Calculated properties

Task: estimate the MACE-MPA-0 (machine-learned potential) result for the (110) surface plane of Fe3CoB2 (Fmm2, No. 42) (7.2 Å slab).
Answer: surface energy 2.8 J/m2

Task: estimate the PBEsol result for the (010) surface plane of HfSiO4 (Cmmm, No. 65) (9.8 Å slab) (remark: doubtful: it includes the strain energy of another functional's geometry).
Answer: surface energy 1.5 J/m2

Task: estimate the PBEsol result for the (10-10) surface plane of hexagonal ZnTe (P63mc, No. 186) (3.7 Å slab).
Answer: surface energy 0.3 J/m2
When ZnTe (F-43m) is measured, the surface energy is 0.56 J/m² ((110) face, fracture energy, fracture experiments).

Task: estimate the PET-OMat-S (machine-learned potential) result for the (100) surface of TiTaSi2 (Immm) (7.1 Å film).
Answer: surface energy 1.8 J/m2

Task: estimate the optB88-vdW result for the (11-20) surface plane of MgZr (R-3m, No. 166) (9.1 Å slab) (remark: doubtful: it includes the strain energy of another functional's geometry).
Answer: surface energy 1.4 J/m2

Task: estimate the PBE+U result for the (001) surface of Li2CrO3 (C2/c) (7.0 Å film) (remark: doubtful: it includes the strain energy of another functional's geometry).
Answer: surface energy 1.4 J/m2

Q: What does PBE give for the (11-20) surface of Ga3AsSb2 (P3m1) (4.2 Å film) (remark: doubtful: it includes the strain energy of another functional's geometry)?
A: The surface energy is 0.4 J/m2.

Q: What does SevenNet-0 (machine-learned potential) give for the (001) surface of orthorhombic TiNiSi (Pnma) (14.1 Å film)?
A: The surface energy is 2.0 J/m2.